Simulation summary

r2SCAN meta-GGA gives CrTiN2 (R-3m) a crystal density of 5.79 g/cc, an E_compound − E_competing phases of 29 meV/atom, an E_coh of 5.81 eV per atom and a DOS(E_F) of 0.25 per eV per atom.

r2SCAN meta-GGA gives the (331) surface of NaBa2BrO6 (Fm-3m) (remark: may be polar) a surface formation energy of 1.07 J/m².